First-principles data

Calculations on a (010) slab of MnOF$_2$ [P2$_1$/c, no. 14] (9.8 Å slab) with DFT-r2SCAN yield a surface energy per unit area of 0.39 J m⁻².
With MS1, we obtain for the (11-20) surface of SrNiCu2 [R3m] (6.2 Å film) (remark: doubtful: it includes the strain energy of another functional's geometry) a surface energy per unit area of 1.14 J m⁻².
With DFT-r2SCAN, we obtain for a (010) slab of HgSn$_3$SbAs [P2$_1$/m, no. 11] (4.1 Å slab) a surface energy per unit area of 0.28 J m⁻².
With DFT-r2SCAN, we obtain for a (100) slab of Ni$_2$ZrGe$_2$ [I4/mmm, no. 139] (7.6 Å slab) a surface energy per unit area of 2.01 J m⁻².
Calculations on the (110) surface of Sr2Ca [I4/mmm] (14.5 Å film) with DFT-PBEsol yield a surface energy per unit area of 0.42 J m⁻².
With DFT-r2SCAN, we obtain for the (100) surface of MgZnSe2 [Pmn21] (6.1 Å film) a surface energy per unit area of 0.50 J m⁻².
With BEEF-vdW, we obtain for a (11$\bar{2}$0) slab of Cd$_2$Zn$_3$S$_2$Se$_3$ [R3m, no. 160] (6.0 Å slab) (remark: doubtful: it includes the strain energy of another functional's geometry) a surface energy per unit area of 0.36 J m⁻².
Calculations on a (001) slab of Cu$_4$ZrS$_4$ [I$\bar{4}$2m, no. 121] (21.4 Å slab) with DFT-PBEsol yield a surface energy per unit area of 0.24 J m⁻².